Calculated properties

At the r2SCAN on r2SCAN+rVV10 geometries level, an F atom (bonded to C; F-C 1.36 Å; one of 3 alike) of intact adsorbed hexafluoroacetylacetone (enol) on pristine (001) facet of m-HfO$_{2}$ (surface coverage 0.95 nm⁻²) (remark: the surface is metastable, as it has a lower form; at best metastable, as a reacted form is lower; a bond of the surface opens) shows a Bader charge of F (ground state) of -0.66 e, a Bader charge of F (with the core hole, counting its charge) of 0.06 e, an adsorbate's gain of Bader electrons with the core hole (which overstates the charge transfer) of 0.12 and a range of the initial-state F 1s shifts over the like atoms (highest less lowest) of 0.15 eV.